DFT results

We ran r²SCAN on ZrRuRhPt [Pmmm] and found that its Zr 4d contribution to N(E_F) in states per eV per Zr atom is 0.48, its Ru 4d contribution to N(E_F) in states per eV per Ru atom is 1.43, its Rh 4d contribution to N(E_F) in states per eV per Rh atom is 0.64 and its Pt 5d contribution to N(E_F) in states per eV per Pt atom is 0.32.